First-principles data

Crystal & Symmetry & System & Theory & Remark & Result \\
\hline
ordered Mg$_{0.5}$Zn$_{0.5}$Se(11$\bar{2}$0) & R3m & film 6.2 angstroms in thickness & HSE06@PBE & - & ionisation energy 6.51 eV \\
NaFeAs (sodium iron arsenide) & P4/nmm & - & GGA-PBE & doubtful & mean atomic volume 17.8 Å³/atom \\
InScN2 & P3m1 & - & GGA-PBEsol & - & mean atomic volume 14.8 Å³/atom \\
Sc$_{2}$O$_{3}$ (scandia) & R$\bar{3}$c & (0001) facet, film 7.1 angstroms in thickness & GGA-PBEsol & - & specific surface energy 1.23 J/m^2 \\